HISS predicts that triclinic WRu2 (P-1) has a lowest optical phonon at the zone centre (negative if imaginary) of 51.08 cm⁻¹.